DFT results

cubic Fe$_{8}$Co$_{4}$Si$_{3}$Ge (#215) was studied in MACE-MPA-0 (machine-learned potential), where its enthalpy of formation equals -0.28 eV per atom.
EuSe2 (Immm) was studied in SOGGA (remark: doubtful: it includes the strain energy of another functional's geometry), where its enthalpy of formation equals -1.35 eV per atom.
monoclinic Mn$_{2}$Pd$_{3}$Ag$_{5}$Au (#8) was studied in PET-OMat-S (machine-learned potential), where its enthalpy of formation equals -0.08 eV per atom.
Within r2SCAN+rVV10, monoclinic ZrMoTiSe$_{3}$Te$_{3}$ (#8) is found to have an enthalpy of formation of -0.83 eV per atom.
hexagonal YAlSi (#189) was studied in r2SCAN+SOC, where its enthalpy of formation equals -0.60 eV per atom.
monoclinic Na$_{4}$AlGaF$_{10}$ (#12) was studied in AM05 (remark: doubtful: it includes the strain energy of another functional's geometry), where its enthalpy of formation equals -2.95 eV per atom.
Within WC, orthorhombic Be$_{3}$ZnTe$_{2}$S$_{2}$ (#35) is found to have an enthalpy of formation of -0.60 eV per atom.
Within MACE-MPA-0 (machine-learned potential), HfZr5C4 (C2/m) is found to have an enthalpy of formation of -0.76 eV per atom.
MnPt5 (Cmmm) was studied in DFT-HSE06 (remark: doubtful: it includes the strain energy of another functional's geometry), where its enthalpy of formation equals -0.42 eV per atom.
monoclinic Bi$_{5}$SbS$_{9}$ (#8) was studied in r2SCAN+D3(BJ), where its enthalpy of formation equals -0.44 eV per atom.
Within DFT-PBEsol, tetragonal Y$_{5}$RuAg$_{4}$ (#123) is found to have an enthalpy of formation of -0.34 eV per atom.
Within DFT-HSE06, tetragonal Na$_{3}$BrI$_{2}$ (#139) is found to have an enthalpy of formation of -1.55 eV per atom.